Simulation summary

Crystal	Symmetry	Case	Method	Azimuthally averaged tensile surface stress [N/m]
Pt5Se4	P21/c	(100) surface, ending in Se over Pt	r2SCAN	1.1
monoclinic ZrSe₃(100)	P2₁/m	outermost layer Se, subsurface Se and Zr	r2SCAN+rVV10	0.1
orthorhombic Sr₂ScGeSe₅(010)	Cmc2₁	outermost layer half a plane of Se, subsurface Se	r2SCAN+rVV10	0.5
orthorhombic Cd₂ZnS₃(100)	Imm2	outermost layer Cd₂ZnS₃, subsurface Cd₂ZnS₃	r2SCAN	0.2
tetragonal TbMnSi(001)	P4/nmm	outermost layer Tb, subsurface Si	r2SCAN	1.3
tetragonal Rb₂SnTe₅(100)	I4/mcm	outermost layer 2 Te, subsurface Rb₂SnTe	r2SCAN+rVV10	0.2
tetragonal W₂B(001)	I4/mcm	outermost layer half a plane of B, subsurface 2 W	r2SCAN	2.7
Cr3C2	Cmcm	(001) surface, ending in half a plane of CrC over Cr	r2SCAN	0.4
tetragonal SrZnPF(101)	P4/nmm	outermost layer P, subsurface ZnF	r2SCAN	0.7
cubic NbIr₃(110)	Pm-3m	outermost layer half a plane of Ir, subsurface NbIr	r2SCAN	1.7
tetragonal GdTl(001)	P4/mmm	outermost layer half a plane of Gd, subsurface Tl	r2SCAN	-0.6
hexagonal Mg₅Rh₂(10-10)	P6₃/mmc	outermost layer half a plane of Mg, subsurface Mg	r2SCAN	1.6
triclinic MgFe(CO₃)₂(10-2)	P-1	outermost layer 2 O, subsurface MgFeC₂O₂	r2SCAN+U	1.5
SrAg2TiS4	I222	(001) surface, ending in Ag over 2 S	r2SCAN	1.4
orthorhombic NiSbF(100)	Pmmn	outermost layer half a plane of NiSbF, subsurface NiSbF	r2SCAN	-1.0
monoclinic Mg₄Ag₂In₅(100)	P2/m	outermost layer half a plane of In, subsurface In and Mg	r2SCAN	1.3